Crystal & Symmetry & Case & lab value & Functional & Remark & Result \\
\hline
orthorhombic LiCuCO3 & #73 & - & - & DFT-HSE06 & - & volume per atom 11.1 A^3/atom \\
MgHfO3 & R-3 & - & - & PBE0 & - & formation energy -3.26 eV per atom \\
rhombohedral La4Ti3O12 & #148 & - & - & DFT-PBEsol & - & formation energy -3.43 eV per atom \\
monoclinic Na3InS3 & #15 & - & - & DFT-r2SCAN & - & bulk modulus B 28 GPa \\
orthorhombic Ba5Sb4 & #64 & - & - & a photodiode's simulation (drift-diffusion, with HSE06's gap and carriers and r²SCAN+rVV10's spectrum) & - & photodiode cut-off frequency 1.29 GHz; bandwidth × quantum efficiency 1.29 GHz; quantum efficiency η at λ = 850 nm 100 % \\
tetragonal PrNi2Sn2 & #139 & - & - & r²SCAN+rVV10 & - & formation energy -0.53 eV per atom \\
rhombohedral InAsO3 & #160 & - & - & DFT-HSE06 & - & calculated direct band gap 4.97 eV \\
half-Heusler MnNiSb & F-43m & (331) surface & - & DFT-r2SCAN & - & surface energy γ 1.36 J/m2 \\
WZ InP & - & - & InP (F-43m): refractive index = 3.45 (at the band-gap energy) & r²SCAN with independent particles and HSE06's gap, at long wavelengths & - & Δn(ω→0) in the IPA 0.032; index of refraction n(λ → ∞) at the independent-particle level 2.94 \\
orthorhombic SnTa2Se4 & #44 & - & - & r²SCAN+rVV10 & - & shear elastic modulus 31 GPa; Young's modulus (Y) 77 GPa \\
BaLaGa3O7 & Cmm2 & - & - & r²SCAN, quasi-harmonic to first order & - & α_V/3 at room temperature (r2SCAN) 7.3 ppm/°C; r2SCAN average linear TEC in the range 300–1000 K 8.4 ppm/°C; r2SCAN-calculated mean Grüneisen constant at room temperature 1.04; thermal pressure coefficient αK_T at room temperature calculated with r²SCAN 2.25 MPa/K \\
monoclinic Sm2NiPtO6 & #14 & - & - & Boltzmann equation in r²SCAN+U & without scattering by spins & κ_L,max/κ_L,min at room temperature from the r²SCAN+U phonon BTE 1.18; lattice thermal conductivity along the least conductive direction at room temperature (BTE, r2SCAN+U) 5.41 W/mK; r2SCAN+U BTE lattice thermal conductivity κ_lat at room temperature, averaged over x, y and z 5.91 W/mK; mean phonon thermal conductivity κ_ph at room temperature and 50 nm grain size calculated using r2SCAN with a Hubbard U correction 3.1 W/mK \\